Crystal  Space group  Case  Method  Remark  Activation volume ΔV* of the net-transport diffusion coefficient of Al along a (not the tracer coefficient) [atomic volumes]
CuAl  C2/m, no. 12  0.2 at% Al above stoichiometry, axes chosen so that β = 125°  r2SCAN + transition-state theory with r2SCAN vibrations  this method missed its lab check on diffusion in compounds; leaves out a mechanism that could be faster; a lower path may exist  -0.01